Computed values

Crystal  Case  Theory  Remark  Ns↑ − Ns↓ in the atom's PAW sphere [electrons]  on-site p spin magnetisation within the PAW radius [electrons]  d-projected spin population within the atomic PAW sphere [electrons]
low-density non-crystalline InGaZnO4 (mass density 4.75 g/cm³)  Ga atom (neighbours O at 1.83, 1.86, 1.86 and 1.86 Å; nearest metal In at 2.99 Å; 4.88 Å from the defect) at an O vacancy (charge +1; the missing O was bonded to 2 In and 1 Ga; nearest metals In at 1.8 Å, Ga at 2.0 Å, Zn at 3.0 Å, In at 3.1 Å and Ga at 3.4 Å)  LAK on r²SCAN geometries  a learned potential made the glass; this form is never the stable one in HSE06  0.001  0.002  0.001